Nb2Co3Cu (R-3m) was studied in DFT (r2SCAN), where its DOS within ~0.2 eV of E_F equals 1.235 states/eV per atom.
Within DFT (r2SCAN), In2Cu2Ni2TiHf (I-4) is found to have a ρ_calc of 9.308 g cm⁻³, a mean NN distance of 2.596 angstrom, a cell length a of 6.312 angstrom and a unit-cell edge length c of 12.55 angstrom.
In2Zr3S6 (C2/m) was studied in PET-OMAD-S (machine-learned potential), where its lowest zone-centre optic mode frequency (negative when imaginary) equals 47.40 cm^-1.
NiKO6I (P312) ([0001] axis strained uniaxially by +2.4%) was studied in DFT (PBEsol) (remark: doubtful: two programs disagree under PBEsol), where its m_e* equals 3.79 m0.
Within rev-vdW-DF2, Mo3WS7Te (P3m1) is found to have a ΔH_f of -0.89 eV atom⁻¹.
InAgSr6 (I4/mmm) was studied in MACE-MPA-0 (machine-learned potential), where its ΔH_f equals -0.18 eV atom⁻¹.
VTi3Li2O8 (P4_332) was studied in PET-OMat-S (machine-learned potential) (remark: not the ground state), where its compression modulus equals 118 GPa.
CuCo2W (I4/mmm) was studied in MACE-MPA-0 (machine-learned potential), where its V/N equals 12.0 Å³ per atom.